DFT results

Sr2MnNiO6 (P4/mmm) / PBEsol / theoretical density 5.931 g/cm³ / mean nearest-neighbor separation 2.028 angstrom / cell parameter a 3.796 angstrom / c 7.477 angstrom / average distance from the Ni site to its 6 nearest neighbors 1.895 angstrom